Computed values

Crystal & Symmetry & Case & Functional & dNN(Re–As) at q = +1 [Å] & Distance of the Re atom from the lattice site, charge +1 [Å] & dNN(Re–As) at q = 0 [Å] & Distance of the Re atom from the lattice site, charge 0 [Å] \\
\hline
Ga7AlAs8 & #216 & substitutional Re on the Ga site, alloy with ordered site occupancy, 4a crystallographic site with 4 adjacent arsenic atoms, 2.46 Å away on average & HSE06 & 2.40 & 0.03 & 2.39 & 0.00 \\